Computed values

When yttrium tin germanide (Y₈SnGe₅) (I-4, #82) is calculated with HSE06 hybrid DFT, the calculated SOC-corrected band gap is 0.00 eV.